We ran r²SCAN on neutral rhodium on the iridium site (Rh_Ir) in IrNb2Rh [P4/mmm] (32 atoms per supercell) and found that its density of electronic states g(E) within roughly 0.4 eV on either side of the Fermi level is 0.789 states/eV per atom.
We ran HISS on antimony substituting for tin (Sb_Sn) (site 2 of 5) in Ge7Sn5 [Cm] (on 1 of 10 sublattice sites) and found that its density of electronic states g(E) within roughly 0.4 eV on either side of the Fermi level is 0.169 states/eV per atom.
When ScSn3 [P63/mmc] is calculated with HSE (remark: doubtful: it includes the strain energy of another functional's geometry), the formation energy per atom is -0.23 eV per atom.
When Ag3PtTa [Cm] is calculated with GGA-PBEsol, the formation energy per atom is -0.02 eV per atom.